ClI2Li3 (space group Imm2), +1.5% biaxial strain in the (001) plane, other dimensions held
functional: r2SCAN
total (electronic + ionic) dielectric constant: 5.3